First-principles data

Task: estimate the DFT-PBEsol result for TaIr₅ in Cmmm.
Answer: heat of formation -0.41 eV per atom

Task: estimate the SG4 result for Hg₂SnGeP₄ in I-4.
Answer: heat of formation 0.03 eV per atom

Task: estimate the PET-OMat-S (machine-learned potential) result for Cr₂Co₂SiGe in P-6m2 (superlattice, 3/3 stacking).
Answer: heat of formation -0.22 eV per atom

Task: estimate the hybrid DFT (HSE06) result for Hf₂ZrTiN₂ in Pm (superlattice, 1/1 stacking).
Answer: heat of formation -1.28 eV per atom

Task: estimate the DFT (LDA) result for TiMoCu in P4/nmm (remark: doubtful: it includes the strain energy of another functional's geometry).
Answer: heat of formation -0.15 eV per atom

Q: What does DFT-PBEsol give for AuIn₄Sb in R-3m?
A: The heat of formation is -0.08 eV per atom.

Q: What does rMS-RPBEl give for B11 TiAu (remark: doubtful: it includes the strain energy of another functional's geometry)?
A: The heat of formation is -0.53 eV per atom.

Q: What does optPBE-vdW give for CrFeIr₆ in P4/mmm (superlattice, 1/1 stacking)?
A: The heat of formation is -0.14 eV per atom.

Task: estimate the MACE-MPA-0 (machine-learned potential) result for LaSc₃As₄ in Cmmm.
Answer: heat of formation -1.36 eV per atom

Task: estimate the hybrid DFT (HSE06) result for Pd3CuAgSb in Pmma (2 + 2 superlattice).
Answer: heat of formation -0.37 eV per atom

Q: What does DFT (r2SCAN) give for MgCdHg₂Se₄ in Pmm2?
A: The heat of formation is -0.67 eV per atom.

Q: What does RPA@r2SCAN give for CeZrS₄ in P4/mmm (superlattice, 1/1 stacking)?
A: The heat of formation is -1.77 eV per atom.

Task: estimate the hybrid DFT (HSE06) result for Ta6AgAu in P4/mmm (1 + 1 superlattice) (remark: doubtful: it includes the strain energy of another functional's geometry).
Answer: heat of formation 0.10 eV per atom

Task: estimate the PET-OMat-S (machine-learned potential) result for Ta₄V₂FeRu in P4/mmm (superlattice, 1/1 stacking).
Answer: heat of formation -0.21 eV per atom

Q: What does DFT-PBEsol give for Ta₄CuGa in I422?
A: The heat of formation is -0.12 eV per atom.

Task: estimate the MS0 result for GaBiSe in C2/m (remark: doubtful: it includes the strain energy of another functional's geometry).
Answer: heat of formation -0.28 eV per atom

Task: estimate the DFT-PBEsol result for TaTiSi in P4/mbm (1 + 1 superlattice).
Answer: heat of formation -0.70 eV per atom

Task: estimate the DFT-PBEsol result for Fe₃CoPdPt in P2/m (superlattice, 1/1 stacking).
Answer: heat of formation -0.06 eV per atom

Q: What does DFT-PBEsol give for Fe₆ScAlN in P4/mmm (superlattice, 2/2 stacking)?
A: The heat of formation is -0.26 eV per atom.

Q: What does DFT (r2SCAN) give for Sc3B in R-3m?
A: The heat of formation is 0.03 eV per atom.

Q: What does RPA@r2SCAN give for Mg₂SiGeO₆ in C2/m (superlattice, 1/1 stacking)?
A: The heat of formation is -2.58 eV per atom.

Task: estimate the AM05 result for ordered Hg₀.₅Zn₀.₅S in Cm (remark: doubtful: it includes the strain energy of another functional's geometry).
Answer: heat of formation -0.44 eV per atom

Task: estimate the DFT (r2SCAN) result for BaLa₂Fe in R3m.
Answer: heat of formation 0.35 eV per atom

Q: What does DFT (r2SCAN) give for VWIr4 in P2/m (1 + 1 superlattice)?
A: The heat of formation is -0.33 eV per atom.